Within DFT (r2SCAN), an ordered alloy with Hf substituting for 1 of 16 W atoms in tungsten (W) [#229] (uncharged W₁₅Hf ordered cell, symmetry Pm-3m, pulled along [100] under uniaxial stress) is found to have a distance between the W-W neighbours that the load stretches most (at 0% tensile strain) of 3.214 Å, a distance between the W-W neighbours that the load stretches most (at 1% tensile strain) of 3.249 Å, a distance between the W-W neighbours that the load stretches most (at 2.5% tensile strain) of 3.301 Å, a distance between the W-W neighbours that the load stretches most (at 5% tensile strain) of 3.388 Å, a distance between the W-W neighbours that the load stretches most (at 7.5% tensile strain) of 3.477 Å and a distance between the W-W neighbours that the load stretches most (at 10% tensile strain) of 3.568 Å.